DFT results

Task: estimate the PBEsol result for a neutral missing Ti atom (site 3 of 5) in monoclinic ZrTi7C4 (space group Pm) (calculated in a cell of 36 atoms).
Answer: DOS within ~0.4 eV of EF 0.651 states/eV per atom

Q: What does r2SCAN give for rock salt scandium monoselenide (space group Fm-3m)?
A: The DOS within ~0.4 eV of EF is 0.599 states/eV per atom.